DFT results

When Sc on Hf's site next to Ta on Hf's site in HfO2 [Pca21] (charge -1, spin 1/2, about C1 symmetry, nucleus: O with 1 Ta at 2.04 Å and 2 Hf at 2.11 to 2.14 Å, 2.04 Å from the atom with the most spin) is calculated with HSE06 (remark: the electron may be partly the host's own), the isotropic ¹⁷O HFCC is 3.75 MHz, the electron–nuclear dipolar coupling constant T for ¹⁷O (A∥ = A_iso + 2T) is -4.39 MHz, the quadrupolar coupling constant χ of oxygen-17 is 2.69 MHz, the asymmetry parameter η is 0.25, the integrated spin magnetization in the atom's Voronoi volume is 0.044 electrons and the local p-channel spin population (PAW-sphere projection) is 0.007 electrons. We ran r²SCAN on HSE06 geometries on Rh on Zr's site in monoclinic ZrO2 [P21/c] (charge +2, spin 3/2, about C1 symmetry, nucleus: O with 1 Rh at 1.91 Å and 2 Zr at 2.11 to 2.19 Å, 1.91 Å from the atom with the most spin, mean of 2 alike) (remark: a lower, rearranged state exists; in a test radical the isotropic part was over 25% off the all-electron value) and found that its isotropic ¹⁷O HFCC is -5.73 MHz and its electron–nuclear dipolar coupling constant T for ¹⁷O (A∥ = A_iso + 2T) is -6.73 MHz.